Calculated properties

cubic Pd in Fm-3m, vacancy-trapped carbon by RPBE on rescaled r2SCAN geometries (remark: not checked against measurements; run without spin, though r2SCAN would give the crystal moments; a site further from the vacancy may bind it more) → log10 of the vacancy-to-host-atom ratio at which half of the carbon is trapped at 100 °C -1.0, log10 of the vacancy-to-host-atom ratio at which half of the carbon is trapped at 400 °C -0.9, log10 of the vacancy-to-host-atom ratio at which half of the carbon is trapped at 800 °C -0.8